Computed values

Ca<sub>3</sub>PtO<sub>4</sub> in No. 139 | r2SCAN | mean atomic volume 13.7 Å^3/atom